First-principles data

sinoite (disilicon dinitride oxide), F–F complex (F_{O}–F_{O}), ground-state structure at each charge state q / HSE06 (remark: the pair may not be bound; not checked against measurements) / change in defect formation energy at -1.5% volumetric strain under hydrostatic deformation, charge state +2, Fermi level at the VBM -26 meV / change in defect formation energy at +1.5% volumetric strain under hydrostatic deformation, charge state +2, Fermi level at the VBM 0 meV / formation enthalpy change of the defect in charge state +2 with -2% equibiaxial strain in the (001) plane, Fermi energy at the valence-band edge -218 meV / formation enthalpy change of the defect in charge state +2 with +2% equibiaxial strain in the (001) plane, Fermi energy at the valence-band edge -12 meV / formation energy change ΔE_form at the VBM for defect charge +2 (uniaxial stress ∥ [100], -1% strain) -101 meV / formation energy change ΔE_form at the VBM for defect charge +2 (uniaxial stress ∥ [100], +1% strain) 91 meV
a free-standing (001) film of 4 cation layers cut from tetragonal (P42/nmc) Hf0.5Zr0.5O2, indexed on a 3.6 × 3.6 × 5.2 Å cell, Hf and Zr in alternate planes, with 2 × (O replaced by 2 F) on each face per 26 Å² cell / one-shot HSE06 on r²SCAN+rVV10 orbitals and geometries (remark: not checked against measurements; the film left that phase as it relaxed, and what it became depends on the search; the bare film is only metastable) / ΔE_rxn per O exchanged for 2 F (clean-slab reference, HF consumed, H2O formed, negative if favored) -2.131 eV
restructured amorphous SiO2 surface bearing free OH groups following uptake of 5.5 HCl per nm², 1.45 nm^2 surface supercell / RPBE//r²SCAN+rVV10 (remark: a rebuilt layer, which a real surface needn't reach; one patch of a glass that a learned potential made) / vacuum level shift relative to the unmodified surface, referenced to the electrostatic potential deep in the slab 0.79 eV
the transition state of the gas-phase abstraction Ta((CH3)3CN)(N(CH3)2)3 + OH → Ta(CH3C(CH2)(CH3)N)(N(CH3)2)3 + H2O, doublet path / ωB97X-D3(BJ) / length of the breaking C–H bond 1.22 Å / breaking-bond C-H MBO 0.68 / forming O–H bond length 1.32 Å / Mayer's bond order for the nascent oxygen-hydrogen bond 0.38
transition state of the gas-phase ligand exchange Mo(N(CH3)2)4 + Al(CH3)3 → Mo(N(CH3)2)3(CH3) + Al(N(CH3)2)(CH3)2, reaction path with spin multiplicity 1 / ωB97X-D3(BJ) / forming Al–N bond length 1.80 Å / Mayer's bond order for the nascent aluminum-nitrogen bond 1.05
an extra Nb atom in amorphous W4N, relaxed from the largest voids, mean over sites / PBEsol on r²SCAN geometries (remark: the same calculation in r2SCAN missed its lab check; a learned potential made the glass; some hops end in hardly any well; other atoms move most in some hops; single hops understate the barrier to diffusion) / lowest single-hop migration barrier 2.75 eV / solution energy at the saddle point of the lowest-barrier hop, relative to bulk Nb 2.91 eV
reduction [Cu(C5H8NO2)(H2O)4]⁺ + e⁻ = [Cu(C5H8NO2)(H2O)] + 3 H2O in aqueous solution, ligand, in any protonation state: L-prolinate / ωB97M-V/SMD//B3LYP-D4 with no outer waters and a literature proton hydration energy (remark: this method missed its lab check; the method's mean absolute error on like measurements is 0.49 V) / E° vs SHE 0.28 V
zinc-blende gallium(III) antimonide, O-for-Sb substitution (O_{Sb}), ground-state structure at each charge state q / DD-r²SCAN (remark: not checked against measurements) / relaxation volume ΔV_rel of the +1 charge state, Fermi energy at the valence band edge -21.9 Å^3 / trace of the relaxation volume tensor for q = +1, E_F at the CBM 1.3 Å^3 / linear strain dependence of the formation energy under in-plane biaxial tension on (001), defect charge +1, Fermi level pinned at the valence band edge 87 meV/% / lowest slope of formation energy vs. tensile strain among defect orientations, uniaxial stress along [110], charge +1, Fermi level at the valence band maximum -1 meV/% / upper limit over orientations of the formation energy vs. tensile strain slope, uniaxial stress along [110], charge +1, Fermi energy at the valence band edge 85 meV/%